Calculations on CoNiPd₂Si₄ (space group No. 6) with optB88-vdW yield a density of states N(E) averaged over approximately E_F ± 0.4 eV of 0.290 states/eV per atom. Calculations on Cl₄PbRb₂ (space group No. 12) with WC yield an average volume per atom of 32.1 Å^3/atom. With DD-RSH-CAM, we obtain for NaSrSbCl6 (space group P312) a theoretical lowest direct band-gap energy E_dir of 5.398 eV. With GGA-PBEsol, we obtain for Hf3Sn2O10 (space group R-3m) a ΔE_f of -2.72 eV atom⁻¹. With GGA-PBEsol, we obtain for PtPd2Tl (space group P4/mmm) an elastic-constant Debye temperature T_D of 223.1 K. With r²SCAN, we obtain for Cd₄Se₅TeZn₂ (space group No. 156) a theoretical lowest direct band-gap energy E_dir of 0.324 eV. Calculations on Ni₇Rh (space group No. 225) ((001) biaxial strain, ε = -2.4%) with PBEsol+DMFT yield a largest screened d-shell local moment in the paramagnetic phase of 0.397 Bohr magnetons, a largest instantaneous d-shell magnetic moment of 1.225 Bohr magnetons and a quasiparticle mass enhancement of 2.050. With r2SCAN+rVV10, we obtain for SnGeSSe (space group Pm) an average volume per atom of 24.2 Å^3/atom.